- orthorhombic ordered Zr0.5Ti0.5Si (Pmn21), biaxial ε_∥ = +0.5%, (001) plane: PBEsol longest distance from Si to its first shell of neighbours 2.925 Å, strain normal to the (001) plane -0.254 %
- orthorhombic SnGeSi (Pmm2), ε_[001] = +0.75%, uniaxial: r²SCAN longest distance from Si to its first shell of neighbours 2.590 Å, mean transverse strain -0.205 %
- orthorhombic HfSn2SiO8 (Cmm2): PBEsol longest distance from Si to its first shell of neighbours 1.831 Å
- orthorhombic MgSnSiO5 (Amm2), ε_[001] = +1.6%, uniaxial: r²SCAN longest distance from Si to its first shell of neighbours 1.932 Å, mean transverse strain -0.587 %
- orthorhombic ordered Ge0.25Si0.75O2 (Cmmm): PBEsol longest distance from Si to its first shell of neighbours 1.846 Å
- monoclinic Ge2Si5 (Cm), external pressure of 3 GPa: PBEsol longest distance from Si to its first shell of neighbours 2.385 Å, change in volume -3.161 %
- PtNiSi2 (Pmn21): LDA longest distance from Si to its first shell of neighbours 2.731 Å
- GeSiO4 (C2221), -1% biaxial strain in the (010) plane: PBEsol longest distance from Si to its first shell of neighbours 1.630 Å, strain normal to the (010) plane 0.267 %
- orthorhombic TiVSi4 (Amm2), biaxial ε_∥ = -2.4%, (010) plane: PBEsol longest distance from Si to its first shell of neighbours 3.004 Å, strain normal to the (010) plane 2.051 %
- monoclinic Ge2SiN4 (Pm), ε_[010] = +2%, uniaxial: LDA longest distance from Si to its first shell of neighbours 1.792 Å, mean transverse strain -0.409 %
- monoclinic Ti4AlSi3 (Pm), biaxial ε_∥ = -1.6%, (010) plane: r²SCAN longest distance from Si to its first shell of neighbours 2.756 Å, strain normal to the (010) plane 1.206 %
- monoclinic TiPt3Si4 (Pm), biaxial ε_∥ = -2.25%, (001) plane: r²SCAN longest distance from Si to its first shell of neighbours 2.748 Å, strain normal to the (001) plane 2.427 %
- monoclinic CoPtNi2Si4 (Pm), biaxial ε_∥ = -1%, (001) plane: r²SCAN longest distance from Si to its first shell of neighbours 2.585 Å, strain normal to the (001) plane 0.889 %
- thortveitite-type indium pyrosilicate, biaxial ε_∥ = -2%, (001) plane: PBEsol longest distance from Si to its first shell of neighbours 1.644 Å, strain normal to the (001) plane 2.223 %
- orthorhombic ordered Sn0.75Si0.25O2 (Pmmm), biaxial ε_∥ = +2%, (010) plane: PBE longest distance from Si to its first shell of neighbours 1.984 Å, strain normal to the (010) plane -0.808 %
- GeSi2 (Imm2), +1.6% biaxial strain in the (001) plane: PBEsol longest distance from Si to its first shell of neighbours 2.416 Å, strain normal to the (001) plane -1.255 %
- C54 titanium disilicide (Fddd), ε_[010] = +0.75%, uniaxial: PBEsol longest distance from Si to its first shell of neighbours 2.772 Å, mean transverse strain -0.048 %
- monoclinic NbTiSi4 (C2/m), biaxial ε_∥ = +1.5%, (001) plane: r²SCAN longest distance from Si to its first shell of neighbours 2.894 Å, strain normal to the (001) plane -0.921 %
- monoclinic Si2CO6 (C2), ε_[010] = -2.4%, uniaxial: LDA longest distance from Si to its first shell of neighbours 1.637 Å, mean transverse strain 0.621 %
- SiSn (Cm), +2% biaxial strain in the (001) plane: PBEsol longest distance from Si to its first shell of neighbours 3.288 Å, strain normal to the (001) plane -2.704 %
- monoclinic TaVMoSi6 (P2), biaxial ε_∥ = -1.2%, (001) plane: PBE longest distance from Si to its first shell of neighbours 3.244 Å, strain normal to the (001) plane 0.621 %
- MnP-type palladium monosilicide (Pnma), biaxial ε_∥ = -0.75%, (001) plane: PBE longest distance from Si to its first shell of neighbours 2.750 Å, strain normal to the (001) plane 0.811 %
- trigonal NbSi3C2Ge2 (P3m1), external pressure of 4 GPa: PBEsol (remark: doubtful: the result may have an error that comes from the set-up or the analysis) longest distance from Si to its first shell of neighbours 2.575 Å
- monoclinic GeCSi6 (Cm), biaxial ε_∥ = -3.6%, (100) plane: r²SCAN longest distance from Si to its first shell of neighbours 2.391 Å, strain normal to the (100) plane 1.938 %
- orthorhombic ordered Ge1.5Si1.5N4 (Imm2), biaxial ε_∥ = +0.75%, (100) plane: r²SCAN longest distance from Si to its first shell of neighbours 1.938 Å, strain normal to the (100) plane -0.263 %
- orthorhombic ordered NiGe0.5Si0.5 (Pmm2), ε_[100] = +2%, uniaxial: PBE longest distance from Si to its first shell of neighbours 2.773 Å, mean transverse strain -0.979 %
- PdNiSi2 (P21), -1.5% uniaxial strain along [001]: PBEsol longest distance from Si to its first shell of neighbours 3.059 Å
- orthorhombic nickel monosilicide (Pmmn): PBEsol longest distance from Si to its first shell of neighbours 2.367 Å
- PtNi3Ge2Si2 (Pm), +1.5% biaxial strain in the (001) plane: PBEsol longest distance from Si to its first shell of neighbours 2.792 Å, strain normal to the (001) plane -1.638 %
- ZrTiGeSi3 (C2), +2% biaxial strain in the (001) plane: LDA longest distance from Si to its first shell of neighbours 3.344 Å, strain normal to the (001) plane -0.598 %
- monoclinic ordered Zr0.5Ti0.5Si2 (C2/m), biaxial ε_∥ = -0.8%, (100) plane: PBEsol longest distance from Si to its first shell of neighbours 2.872 Å, strain normal to the (100) plane 0.647 %
- Ti2SiGe (Pmmm): PBE longest distance from Si to its first shell of neighbours 2.925 Å